Simulation summary

Formula; Symmetry; Case; Functional; Long-wave refractive index by independent particles on HSE06's bands; Long-wave birefringence by independent particles on HSE06's bands; measured
perovskite KMgF3; #221; wavelength: 165; HSE06 with independent particles, at long wavelengths; 1.40; 0.000; refractive index 1.404 (at 632.8 nm)